near-interfacial V_O in an amorphous HfO2/InGa3Zn2O8 bilayer, both layers amorphous, z = 5.0 Å into a-InGa3Zn2O8 (z = 0 at interface 1), bonding neighbors: 2 Ga, 1 Zn by r²SCAN (remark: one site in one model; shallow levels aren't counted; includes a wider rearrangement of the stack; a lower structure may be missing) -> stable charge across the gap of amorphous InGa3Zn2O8 2 e